At the r²SCAN level, YbLuMg₂ (Fm3̄m, cubic) shows a formation energy of -0.06 eV/atom.